Simulation summary

Calculations on the band of the Si-O stretch of OH bonded to Si (mixed with the motion of the slab's own bonds; the higher in wavenumber of 2 such; 5 modes per cell) on α-quartz SiO2(10-10) with 7.6 vicinal silanols per nm² (1.3 nm² cell) with GGA-PBEsol (remark: such values missed their lab check in r2SCAN+rVV10) yield an intensity-weighted centroid of the harmonic frequencies of 968 cm-1.

Calculations on a gain peak (mostly the Si-H stretch of SiH bonded to Si) in the infrared difference spectrum (after less before, reacting groups only, field normal to the surface, 20 cm-1 line width) of the step SiH2CH3* → SiH* + CH4(g) (at two bonded surface atoms (Si-SiH2CH3 and Si-H)) on H-terminated Si(110) (apart from the reaction site) (1.3 nm² cell) with r²SCAN+rVV10 (remark: the product may have lower forms) yield a harmonic wavenumber of 2021 cm-1.